Calculated properties

With hybrid DFT (HSE06), we obtain for Sn on Al's site in wurtzite AlN in P63mc (net spin 0 μB at charge +1 and 1 μB at charge 0) (remark: one charge is never the lowest (negative U); such values missed their lab check) an energy released on relaxing charge state +1 from the equilibrium geometry of charge state 0 to its own of 1.18 eV, a dimensionless Huang–Rhys coupling constant S for the defect relaxing in charge state +1 from its charge 0 geometry of 26, a ħΩ (charge +1, +1/0 configuration coordinate) of 40 meV, an energy released on relaxing charge state 0 from the equilibrium geometry of charge state +1 to its own of 0.85 eV, a dimensionless Huang–Rhys coupling constant S for the defect relaxing in charge state 0 from its charge +1 geometry of 20 and a ħΩ (charge 0, +1/0 configuration coordinate) of 37 meV. Calculations on the V_{O}-V_{Ga} complex in InGaZnO4 in P2/m (cation-ordered structure, O site coordinated by 2 Ga + 2 Zn (mean distance 1.99 Å), total magnetic moment 2 μB for q = +1 and 1 μB for q = 0) with hybrid DFT (HSE06) (remark: one charge is never the lowest (negative U); such values missed their lab check) yield an energy released on relaxing charge state +1 from the equilibrium geometry of charge state 0 to its own of 0.85 eV, a dimensionless Huang–Rhys coupling constant S for the defect relaxing in charge state +1 from its charge 0 geometry of 28, a ħΩ (charge +1, +1/0 configuration coordinate) of 24 meV, an energy released on relaxing charge state 0 from the equilibrium geometry of charge state +1 to its own of 1.13 eV, a dimensionless Huang–Rhys coupling constant S for the defect relaxing in charge state 0 from its charge +1 geometry of 33 and a ħΩ (charge 0, +1/0 configuration coordinate) of 30 meV. Calculations on Cu_{Si} in diamond cubic Si in Fd-3m (spin magnetic moments of 0 and 1 μB in charge states -1 and -2, respectively) with HISS (remark: the spin is unsure; a lower electronic state was found; such values missed their lab check) yield an energy released on relaxing charge state -1 from the equilibrium geometry of charge state -2 to its own of 0.24 eV, a dimensionless Huang–Rhys coupling constant S for the defect relaxing in charge state -1 from its charge -2 geometry of 12, a ħΩ (charge -1, -1/-2 configuration coordinate) of 20 meV, an energy released on relaxing charge state -2 from the equilibrium geometry of charge state -1 to its own of 0.12 eV, a dimensionless Huang–Rhys coupling constant S for the defect relaxing in charge state -2 from its charge -1 geometry of 9.6 and a ħΩ (charge -2, -1/-2 configuration coordinate) of 13 meV. Calculations on As on Si's site in β-Si3N4 in P63/m (net spin 1 μB at charge 0 and 0 μB at charge -1, in a metastable form at charge -1) with HISS (remark: one charge is never the lowest (negative U); such values missed their lab check) yield an energy released on relaxing charge state 0 from the equilibrium geometry of charge state -1 to its own of 1.54 eV and an energy released on relaxing charge state -1 from the equilibrium geometry of charge state 0 to its own of 1.45 eV. With hybrid DFT (HSE06), we obtain for S_{O} in baddeleyite (ZrO2) (O site with 3 Zr ligands, mean bond length 2.09 Å, net spin moment 0 μB when the charge is 0 and 1 μB when it is -1) (remark: such values missed their lab check) an energy released on relaxing charge state 0 from the equilibrium geometry of charge state -1 to its own of 0.80 eV, a dimensionless Huang–Rhys coupling constant S for the defect relaxing in charge state 0 from its charge -1 geometry of 17, a ħΩ (charge 0, 0/-1 configuration coordinate) of 39 meV and a ħΩ (charge -1, 0/-1 configuration coordinate) of 34 meV. Calculations on interstitial B in monoclinic HfO2 in P21/c (net spin 1 μB at charge -2 and 0 μB at charge -3, in a metastable form at charge -3) with DD-r2SCAN (remark: one charge is never the lowest (negative U); such values missed their lab check) yield an energy released on relaxing charge state -2 from the equilibrium geometry of charge state -3 to its own of 1.06 eV, a dimensionless Huang–Rhys coupling constant S for the defect relaxing in charge state -2 from its charge -3 geometry of 31, a ħΩ (charge -2, -2/-3 configuration coordinate) of 28 meV, an energy released on relaxing charge state -3 from the equilibrium geometry of charge state -2 to its own of 1.03 eV, a dimensionless Huang–Rhys coupling constant S for the defect relaxing in charge state -3 from its charge -2 geometry of 30 and a ħΩ (charge -3, -2/-3 configuration coordinate) of 28 meV. Calculations on Ti on Si's site next to a vacancy of C in 4H-SiC in P63mc (on the hexagonal site of C and the quasi-cubic site of Si, net spin 1 μB at charge -1 and 0 μB at charge -2) with DD-r2SCAN (remark: such values missed their lab check) yield an energy released on relaxing charge state -1 from the equilibrium geometry of charge state -2 to its own of 0.44 eV, a dimensionless Huang–Rhys coupling constant S for the defect relaxing in charge state -1 from its charge -2 geometry of 7.9, a ħΩ (charge -1, -1/-2 configuration coordinate) of 49 meV, an energy released on relaxing charge state -2 from the equilibrium geometry of charge state -1 to its own of 0.44 eV, a dimensionless Huang–Rhys coupling constant S for the defect relaxing in charge state -2 from its charge -1 geometry of 7.7 and a ħΩ (charge -2, -1/-2 configuration coordinate) of 50 meV. With DD-r2SCAN, we obtain for Zn on La's site in hexagonal La2O3 in P-3m1 (net spin 1 μB at charge 0 and 0 μB at charge -1) (remark: the same atoms are lower as another defect; such values missed their lab check) an energy released on relaxing charge state 0 from the equilibrium geometry of charge state -1 to its own of 1.06 eV, a dimensionless Huang–Rhys coupling constant S for the defect relaxing in charge state 0 from its charge -1 geometry of 38, a ħΩ (charge 0, 0/-1 configuration coordinate) of 22 meV, an energy released on relaxing charge state -1 from the equilibrium geometry of charge state 0 to its own of 1.20 eV, a dimensionless Huang–Rhys coupling constant S for the defect relaxing in charge state -1 from its charge 0 geometry of 40 and a ħΩ (charge -1, 0/-1 configuration coordinate) of 25 meV. Calculations on Cr on Ga's site in zinc-blende GaAs in F-43m (net spin 3 μB at charge 0 and 4 μB at charge -1) with DFT (r2SCAN) (remark: such values missed their lab check) yield an energy released on relaxing charge state 0 from the equilibrium geometry of charge state -1 to its own of 0.12 eV, a dimensionless Huang–Rhys coupling constant S for the defect relaxing in charge state 0 from its charge -1 geometry of 8.7, a ħΩ (charge 0, 0/-1 configuration coordinate) of 13 meV, an energy released on relaxing charge state -1 from the equilibrium geometry of charge state 0 to its own of 0.12 eV, a dimensionless Huang–Rhys coupling constant S for the defect relaxing in charge state -1 from its charge 0 geometry of 8.5 and a ħΩ (charge -1, 0/-1 configuration coordinate) of 13 meV. With hybrid DFT (HSE06), we obtain for Nb_{Si} in zinc-blende Si0.5Ge0.5 (chemically ordered alloy, total spin moment of 0 μ_B in the +1 charge state and 1 μ_B in the 0 charge state) (remark: such values missed their lab check) an energy released on relaxing charge state +1 from the equilibrium geometry of charge state 0 to its own of 0.25 eV and an energy released on relaxing charge state 0 from the equilibrium geometry of charge state +1 to its own of 0.39 eV. Calculations on Tc on Ga's site in zinc-blende GaP in F-43m (net spin 1 μB at charge +1 and 0 μB at charge 0) with DD-r2SCAN (remark: such values missed their lab check) yield an energy released on relaxing charge state +1 from the equilibrium geometry of charge state 0 to its own of 0.09 eV, a dimensionless Huang–Rhys coupling constant S for the defect relaxing in charge state +1 from its charge 0 geometry of 3.3, a ħΩ (charge +1, +1/0 configuration coordinate) of 24 meV, an energy released on relaxing charge state 0 from the equilibrium geometry of charge state +1 to its own of 0.09 eV, a dimensionless Huang–Rhys coupling constant S for the defect relaxing in charge state 0 from its charge +1 geometry of 3.3 and a ħΩ (charge 0, +1/0 configuration coordinate) of 25 meV. Calculations on N_{O} in B4 ZnO (spin magnetic moments of 1 and 0 μB in charge states 0 and -1, respectively) with DD-r2SCAN (remark: this level is far from its measurements; such values missed their lab check) yield an energy released on relaxing charge state 0 from the equilibrium geometry of charge state -1 to its own of 0.75 eV, a dimensionless Huang–Rhys coupling constant S for the defect relaxing in charge state 0 from its charge -1 geometry of 21, a ħΩ (charge 0, 0/-1 configuration coordinate) of 29 meV, an energy released on relaxing charge state -1 from the equilibrium geometry of charge state 0 to its own of 0.88 eV, a dimensionless Huang–Rhys coupling constant S for the defect relaxing in charge state -1 from its charge 0 geometry of 22 and a ħΩ (charge -1, 0/-1 configuration coordinate) of 36 meV. Calculations on a vacancy of C in C in Fd-3m (net spin 3 μB at charge -1 and 2 μB at charge -2) with DFT (r2SCAN) (remark: such values missed their lab check) yield an energy released on relaxing charge state -1 from the equilibrium geometry of charge state -2 to its own of 0.11 eV, a dimensionless Huang–Rhys coupling constant S for the defect relaxing in charge state -1 from its charge -2 geometry of 1.5, a ħΩ (charge -1, -1/-2 configuration coordinate) of 77 meV, an energy released on relaxing charge state -2 from the equilibrium geometry of charge state -1 to its own of 0.09 eV, a dimensionless Huang–Rhys coupling constant S for the defect relaxing in charge state -2 from its charge -1 geometry of 1.3 and a ħΩ (charge -2, -1/-2 configuration coordinate) of 73 meV. With DFT (r2SCAN), we obtain for N_{Ga} in wurtzite GaN (total magnetization (μB): 0 for q = +2, 1 for q = +1, metastable minimum for q = +1) (remark: such values missed their lab check) an energy released on relaxing charge state +2 from the equilibrium geometry of charge state +1 to its own of 0.61 eV, a dimensionless Huang–Rhys coupling constant S for the defect relaxing in charge state +2 from its charge +1 geometry of 19, a ħΩ (charge +2, +2/+1 configuration coordinate) of 27 meV, an energy released on relaxing charge state +1 from the equilibrium geometry of charge state +2 to its own of 0.84 eV, a dimensionless Huang–Rhys coupling constant S for the defect relaxing in charge state +1 from its charge +2 geometry of 31 and a ħΩ (charge +1, +2/+1 configuration coordinate) of 23 meV. With hybrid DFT (HSE06), we obtain for P_{O} in rock-salt MgO (spin magnetic moments of 1 and 2 μB in charge states +2 and +1, respectively) (remark: one charge is never the lowest (negative U); a lower electronic state was found; such values missed their lab check) an energy released on relaxing charge state +2 from the equilibrium geometry of charge state +1 to its own of 1.75 eV and an energy released on relaxing charge state +1 from the equilibrium geometry of charge state +2 to its own of 3.33 eV. With hybrid DFT (HSE06), we obtain for the H_{i}-Mg_{Si} complex in quartz (SiO2) in P3221 (spin magnetic moments of 1 and 0 μB in charge states +2 and +1, respectively) (remark: it has rearranged away from the named sites; the same atoms are lower as another defect; from an extrapolated curve; such values missed their lab check) an energy released on relaxing charge state +2 from the equilibrium geometry of charge state +1 to its own of 1.29 eV and a dimensionless Huang–Rhys coupling constant S for the defect relaxing in charge state +2 from its charge +1 geometry of 30. With hybrid DFT (HSE06), we obtain for P_{O} in alpha-Al2O3 (spin magnetic moments of 1 and 0 μB in charge states 0 and -1, respectively) (remark: such values missed their lab check) an energy released on relaxing charge state 0 from the equilibrium geometry of charge state -1 to its own of 1.17 eV, a dimensionless Huang–Rhys coupling constant S for the defect relaxing in charge state 0 from its charge -1 geometry of 15, a ħΩ (charge 0, 0/-1 configuration coordinate) of 65 meV, an energy released on relaxing charge state -1 from the equilibrium geometry of charge state 0 to its own of 1.19 eV, a dimensionless Huang–Rhys coupling constant S for the defect relaxing in charge state -1 from its charge 0 geometry of 16 and a ħΩ (charge -1, 0/-1 configuration coordinate) of 67 meV. With DD-r2SCAN, we obtain for Ni_{Ge} in diamond-cubic Ge (spin magnetic moments of 2 and 1 μB in charge states 0 and -1, respectively) (remark: the spin is unsure; from an extrapolated curve; such values missed their lab check) an energy released on relaxing charge state 0 from the equilibrium geometry of charge state -1 to its own of 0.13 eV and a dimensionless Huang–Rhys coupling constant S for the defect relaxing in charge state 0 from its charge -1 geometry of 15. Calculations on interstitial H in Si2N2O in Cmc21 (net spin 1 μB at charge 0 and 0 μB at charge -1) with hybrid DFT (HSE06) (remark: one charge is never the lowest (negative U); such values missed their lab check) yield an energy released on relaxing charge state 0 from the equilibrium geometry of charge state -1 to its own of 2.30 eV and an energy released on relaxing charge state -1 from the equilibrium geometry of charge state 0 to its own of 2.45 eV. Calculations on Mg_{Hf} in ordered Hf0.5Zr0.5O2 in Pc (spin magnetic moments of 0 and 1 μB in charge states 0 and -1, respectively) with HISS (remark: the same atoms are lower as another defect; one charge is never the lowest (negative U); from an extrapolated curve; such values missed their lab check) yield an energy released on relaxing charge state 0 from the equilibrium geometry of charge state -1 to its own of 3.83 eV and an energy released on relaxing charge state -1 from the equilibrium geometry of charge state 0 to its own of 4.91 eV. With DFT (r2SCAN), we obtain for Sn_{Zn} in sphalerite (ZnS) (spin magnetic moments of 0 and 1 μB in charge states +2 and +1, respectively) (remark: such values missed their lab check) an energy released on relaxing charge state +2 from the equilibrium geometry of charge state +1 to its own of 0.64 eV, a dimensionless Huang–Rhys coupling constant S for the defect relaxing in charge state +2 from its charge +1 geometry of 19, a ħΩ (charge +2, +2/+1 configuration coordinate) of 33 meV, an energy released on relaxing charge state +1 from the equilibrium geometry of charge state +2 to its own of 0.70 eV, a dimensionless Huang–Rhys coupling constant S for the defect relaxing in charge state +1 from its charge +2 geometry of 22 and a ħΩ (charge +1, +2/+1 configuration coordinate) of 31 meV. With hybrid DFT (HSE06), we obtain for Sn_{P} in ordered InAs0.25P0.75 in P-43m (ordered phase of the alloy) (remark: unreliable, as a larger cell changes the relaxation energy greatly; not checked against measurements) a Franck–Condon relaxation energy on electron trapping by the 0 charge state of 0.23 eV and a mean energy of the phonons coupled to electron capture by a center of charge 0 of 20 meV.